PBEsol predicts that a (100) slab of IrSn4 (about 13 Å thick, with Ga for the outermost Sn) has a WF of 4.2 eV.
HSE06 predicts that the (10-10) surface plane of layered LiMoO2 (R-3m, rhombohedral) (4.0 Å film) has a WF of 3.8 eV.
HSE06 gives the (010) surface of Sr2ZnPBi (P21/m) (6.7 Å film) an electron affinity of 2.9 eV.
PBEsol gives In3Ga2P5 (I-4m2) a formation energy per atom of -0.3 eV/atom.
optPBE-vdW gives the (1 1 0) surface plane of orthorhombic Mg2Y3Au2AgIn (Amm2, orthorhombic) (7.7 Å film) (remark: doubtful: it includes the strain energy of another functional's geometry) a γ_surf of 1.2 J m-2.
PBEsol gives the (1 1 0) surface plane of tetragonal Sc4Ru3Si (P4/mmm, tetragonal) (11.4 Å film) an electronic density of states near the Fermi level (within about 0.2 eV) of 0.619 states/eV per atom.
r²SCAN predicts that Vac_O^{0} (4-fold site) in rhombohedral Ca2BiSbO6 (R3, rhombohedral) (40-atom cell) has a calculated largest Eg near the Fermi energy of 0.956 eV and a calculated gap between the highest occupied and lowest unoccupied levels of 0.956 eV.
HSE06 predicts that Sr_K in orthorhombic K2CoS2 (Ibam, orthorhombic) (1 in 12) (remark: not the ground state) has a calculated largest Eg near the Fermi energy of 1.531 eV, a calculated gap between the highest occupied and lowest unoccupied levels of 1.531 eV, a total spin moment ms of the cell of 17 Bohr magnetons and a largest local magnetic moment (spin contribution) of 2.582 Bohr magnetons.
HSE06 gives a (100) slab of Co3Ga (about 7 Å thick, with Sn for the outermost Ga) a magnetic moment of 1.3 μB per atom.
PET-OMat-S (machine-learned potential) predicts that Se_Te (4-fold site) in orthorhombic Cs2Te3 (Immm, orthorhombic) (1 in 21) has a substitutional energy of 0.2 eV.
PBEsol gives H_i^{0} in double perovskite La2CoPtO6 (40-atom cell, from the pure elements) a defect formation energy of 0.5 eV.
HISS+SOC gives orthorhombic V4Ni2Pd (Cmmm, orthorhombic) an average volume per atom of 13 A^3/atom.
HSE06 predicts that the (001) surface of Sc3Cu (Pnma) (9.0 Å film) has a WF of 3.8 eV.
r²SCAN gives the (1 0 0) surface plane of tetragonal SrCuSF (P4/nmm, tetragonal) (9.7 Å film) an ionization potential of 3.7 eV.
r²SCAN gives the (1 1 0) surface plane of tetragonal Co3Pt5 (P4/mmm, tetragonal) (5.7 Å film) (remark: doubtful: it includes the strain energy of another functional's geometry) a γ_surf of 2.2 J m-2.
PBEsol predicts that Se_Pb^{0} (site 3 of 4) in rhombohedral Pb7Se6Te (R-3m, rhombohedral) (42-atom cell, from the pure elements) (remark: doubtful) has a defect formation energy of 2.5 eV.